Formula & Space group & Case & Theory & Remark & Result \\
\hline
MnFe2 & C2/m & - & PBEsol & doubtful & D(E) averaged from about 0.4 eV below to about 0.4 eV above E$_{F}$ 1.165 states/eV per atom; maximum local spin moment 1.397 μB \\
TaFe3 & Fm-3m & - & MACE-MPA-0 (machine-learned potential) & - & wavenumber of the lowest-lying optical phonon at the Brillouin zone centre (negative if imaginary) 175.7 1/cm \\
orthorhombic TiTa & Cmmm & - & r2SCAN+SOC & - & enthalpy of formation 0.07 eV/atom \\
monoclinic Mg$_{2}$ZnO$_{3}$ & C2/m & +1.5% biaxial strain in the (001) plane & rigid-ion Morse (force field) & - & mean atomic volume 9.6 Å³ per atom \\
rhombohedral NbMoCSi & R3m & - & SevenNet-l3i5 (machine-learned potential) & - & mean atomic volume 13.6 Å³ per atom \\
orthorhombic Pb$_{4}$Ti$_{2}$Sb$_{2}$O$_{13}$ & Imm2 & - & PBE & - & electron effective mass 0.32 m0 \\
rhombohedral PtNi$_{2}$Cu$_{4}$ & R3m & -1% uniaxial strain along [0001] & PBE & - & computed energy gap 0.00 eV \\
rhombohedral ScSbI$_{6}$ & R3 & - & PET-MAD-S 1.6+D3(BJ) (machine-learned potential) & - & bulk modulus 12 GPa \\